DFT results

1. atomic O adsorbed on TiN(111), with a full layer of NH in the places of the next N, coverage 1.08 per nm²: r²SCAN+rVV10 (remark: an idealized termination; a bond of the surface opens) minimum O-Ti distance between adsorbate O and surface Ti 1.64 angstrom
2. N₂O on clean C54-TiSi₂(001), coverage 0.64 × 10¹⁴ cm⁻², molecular state: optB88-vdW (remark: the thin slab distorts; the surface is metastable, as it has a lower form; at best metastable, as a reacted form is lower in r2SCAN+rVV10) minimum O-Ti distance between adsorbate O and surface Ti 1.93 angstrom
3. acetylacetone (enol) adsorbed on bare anatase TiO2(101), coverage 0.86 × 10¹⁴ cm⁻², molecular state: r²SCAN+rVV10 minimum O-Ti distance between adsorbate O and surface Ti 2.19 angstrom, maximum adsorption-induced O–H bond length change -0.027 angstrom, maximum adsorption-induced C–O bond length change 0.016 angstrom, largest C-C bond length change, adsorbed minus free molecule -0.015 angstrom